strained cells' stresses (r2SCAN+rVV10) predicts that NaHSe (R3m) (temperature: 300, carriers: holes, doping: 19) has a P-wave modulus M as provided to AMSET of 34 GPa.

strained cells' stresses (r2SCAN+rVV10) gives PX-phase PbTiO3 (temperature: 300, bands: hse06, carriers: holes, doping: 19) a P-wave modulus M as provided to AMSET of 135 GPa.

strained cells' stresses (r2SCAN) gives β-Si3N4 (temperature: 300, bands: hse06, carriers: electrons, doping: 19) a P-wave modulus M as provided to AMSET of 430 GPa.

strained cells' stresses (r2SCAN+rVV10) predicts that ZnIn2Te4 (I-4) (temperature: 300, bands: hse06, carriers: electrons, doping: 19) has a P-wave modulus M as provided to AMSET of 55 GPa.

r²SCAN gives cubic perovskite KTaO3 (temperature: 300, carriers: electrons, doping: 19) a P-wave modulus M as provided to AMSET of 390 GPa.

strained cells' stresses (r2SCAN) predicts that Be2PdS3 (P-4m2) has a P-wave modulus M as provided to AMSET of 157 GPa.

strained cells' stresses (r2SCAN) gives KGaSbH (P3m1) (temperature: 600, bands: hse06, carriers: electrons, doping: 19) a P-wave modulus M as provided to AMSET of 54 GPa.

strained cells' stresses (r2SCAN+rVV10) predicts that PdGeS3 (Pmma) (temperature: 300, bands: hse06, carriers: holes, doping: 19) has a P-wave modulus M as provided to AMSET of 53 GPa.

strained cells' stresses (r2SCAN+rVV10) predicts that MgIBr (P3m1) (temperature: 300, carriers: holes, doping: 19) has a P-wave modulus M as provided to AMSET of 35 GPa.

strained cells' stresses (r2SCAN) gives Al4O2(BO4)(BO3) (Cmc2_1) (temperature: 300, bands: hse06, carriers: holes, doping: 19) a P-wave modulus M as provided to AMSET of 334 GPa.

strained cells' stresses (r2SCAN+rVV10) predicts that PbICl (Pnma) (temperature: 300, bands: hse06, carriers: holes, doping: 19) has a P-wave modulus M as provided to AMSET of 40 GPa.

strained cells' stresses (r2SCAN) gives CaLaReH6 (F-43m) (temperature: 300, bands: hse06, carriers: holes, doping: 19) a P-wave modulus M as provided to AMSET of 127 GPa.

strained cells' stresses (r2SCAN) gives Li6MgO4 (R-3m) (temperature: 300, bands: hse06, carriers: holes, doping: 19) a P-wave modulus M as provided to AMSET of 211 GPa.

r²SCAN predicts that Rb2Sn2O3 (R-3m) has a P-wave modulus M as provided to AMSET of 60 GPa, an ε_∞ (AMSET input) of 4.4, a static permittivity entered in the AMSET transport calculation of 9.0, an effective polar optical phonon energy of 32 meV, a DP constant for holes of 0.6 eV and a figure of merit zT at 300 K and optimal hole doping, using an assumed value of κ_l of 0.10.

strained cells' stresses (r2SCAN) predicts that ZnBeS2 (I-42d) (temperature: 300, bands: hse06, carriers: holes, doping: 19) has a P-wave modulus M as provided to AMSET of 154 GPa.

strained cells' stresses (r2SCAN) gives Na3SbS3 (P2_13) a P-wave modulus M as provided to AMSET of 42 GPa.

strained cells' stresses (r2SCAN+rVV10) gives ICl (P2_1/c) a P-wave modulus M as provided to AMSET of 19 GPa.

strained cells' stresses (r2SCAN) gives LiSrP (P6_3/mmc) (temperature: 600, bands: hse06, carriers: electrons, doping: 19) a P-wave modulus M as provided to AMSET of 100 GPa.

strained cells' stresses (r2SCAN) predicts that LaInH6 (R-3) (temperature: 300, bands: hse06, carriers: holes, doping: 19) has a P-wave modulus M as provided to AMSET of 108 GPa.

strained cells' stresses (r2SCAN) gives LiH (P6_3/mmc) (temperature: 600, bands: hse06, carriers: holes, doping: 20) a P-wave modulus M as provided to AMSET of 85 GPa.

strained cells' stresses (r2SCAN) predicts that Ag3TaTe4 (P-43m) (temperature: 300, bands: hse06, carriers: electrons, doping: 19) has a P-wave modulus M as provided to AMSET of 33 GPa.

strained cells' stresses (r2SCAN) gives Ga2Al4O9 (P-3c1) (temperature: 300, bands: hse06, carriers: holes, doping: 19) a P-wave modulus M as provided to AMSET of 438 GPa.

strained cells' stresses (r2SCAN+rVV10) predicts that RbBrCl (I4/mmm) has a P-wave modulus M as provided to AMSET of 19 GPa.

strained cells' stresses (r2SCAN) gives CuBe2BS4 (Pmn2_1) a P-wave modulus M as provided to AMSET of 200 GPa.

strained cells' stresses (r2SCAN+rVV10) predicts that MoSeS (P-6m2) (temperature: 300, bands: hse06, carriers: holes, doping: 19) has a P-wave modulus M as provided to AMSET of 104 GPa.

strained cells' stresses (r2SCAN) gives K2PbO2 (P-1) a P-wave modulus M as provided to AMSET of 42 GPa.

strained cells' stresses (r2SCAN+D4) gives LaHI2 (P6_3/mmc) (temperature: 300, carriers: holes, doping: 19) a P-wave modulus M as provided to AMSET of 37 GPa.

strained cells' stresses (PBEsol) gives KHoS2 (P63/mmc) (temperature: 300, carriers: holes, doping: 19) a P-wave modulus M as provided to AMSET of 88 GPa.

r²SCAN predicts that tetragonal ZrOS (temperature: 300, carriers: holes, doping: 19) has a P-wave modulus M as provided to AMSET of 304 GPa.

strained cells' stresses (PBEsol) predicts that HoCuS2 (P3m1) (temperature: 300, carriers: holes, doping: 19) has a P-wave modulus M as provided to AMSET of 139 GPa.

strained cells' stresses (r2SCAN) predicts that CuAlSeS (I2_12_12_1) (temperature: 300, bands: hse06, carriers: holes, doping: 19) has a P-wave modulus M as provided to AMSET of 126 GPa.

strained cells' stresses (r2SCAN+rVV10) predicts that HgZn4Te5 (Imm2) (temperature: 300, bands: hse06, carriers: electrons, doping: 19) has a P-wave modulus M as provided to AMSET of 80 GPa.